First-principles data

## Ti2Mo (space group I4/mmm)
r²SCAN results
remark: the magnetic order is undecided
largest atomic moment: 0.36 μB
magnetisation: 0.21 T
size of the spin polarisation at Fermi level: 8 %
lead of parallel spins over the best other order: 3 meV per magnetic atom

## Co3Ni9P4 (space group P1)
r²SCAN results
largest atomic moment: 1.74 μB
magnetisation: 0.00 T
size of the spin polarisation at Fermi level: 0.00 %
lead of parallel spins over the best other order: -6 meV per magnetic atom

## Sc11Ga20NbO48 (space group F222)
r²SCAN results
remark: the magnetic order is undecided
largest atomic moment: 1.13 μB
magnetisation: 0.03 T
lead of parallel spins over the best other order: 0.0 meV per magnetic atom

## Zr2CoAs (space group P2_1/m)
r²SCAN results
largest atomic moment: 1.08 μB
magnetisation: 0.00 T
size of the spin polarisation at Fermi level: 0.00 %
lead of parallel spins over the best other order: -33 meV per magnetic atom

## In15CrSe16S8 (space group Cm)
r2SCAN+rVV10 results
remark: the magnetic order is undecided
largest atomic moment: 2.64 μB
magnetisation: 0.03 T
lead of parallel spins over the best other order: 0.0 meV per magnetic atom

## Sc8FeCu2 (space group C2/m)
r²SCAN results
largest atomic moment: 1.13 μB
magnetisation: 0.00 T
size of the spin polarisation at Fermi level: 0.00 %
lead of parallel spins over the best other order: -5 meV per magnetic atom

## Ce2(CN2)NCl (space group Cmmm)
r²SCAN results
remark: the magnetic order is undecided
largest atomic moment: 0.91 μB
magnetisation: 0.19 T

## Mn9Ga7 (space group P4mm)
r²SCAN results
largest atomic moment: 3.68 μB
magnetisation: 0.22 T
size of the spin polarisation at Fermi level: 13 %
lead of parallel spins over the best other order: -77 meV per magnetic atom